Simulation summary

When monoclinic Mg2TiSiO6 (Cm) is calculated with SevenNet-l3i5 (machine-learned potential) (remark: without LO-TO splitting), the top zone-centre optical mode is 953 cm^-1. When cubic Ag2SnBr6 (Fm-3m) is calculated with GGA-PBE, the conduction-band effective mass is 0.39 m0. When MgGe2Sn3O6 (P4mm) is calculated with rev-vdW-DF2, the orientationally averaged effective hole mass (harmonic average) is 1.405 m0. We ran GGA-PBE on In2NSe (R-3m) and found that its D(E) averaged from about 0.2 eV below to about 0.2 eV above EF is 0.249 states/eV per atom and its average Fermi velocity is 9.353 10⁵ m/s. When B4N3P (Amm2) is calculated with vdW-DF2 (remark: without LO-TO splitting), the top zone-centre optical mode is 1088 cm^-1. We ran GGA-PBEsol on rhombohedral AgCuTa2O6 (R32) (under uniaxial strain of +0.5% in the [0001] direction) and found that its cell parameter a is 5.305 Å, its cell length c is 14.13 Å, its D_calc is 9.103 g/cm3, its avg. NN distance rNN is 2.026 Å, its minimum distance from Ag to its nearest neighbors is 2.256 Å and its first-shell Ag bond distance (max.) is 2.256 Å. When tetragonal ordered PbSnSe1.5S0.5 (I4/mmm) (pressure: 0.5 GPa) is calculated with PET-OMat-S (machine-learned potential), the atomic volume is 28.0 Å³ per atom. When tetragonal HfAg (P4/nmm) is calculated with r2SCAN meta-GGA, the atomic volume is 19.3 Å³ per atom.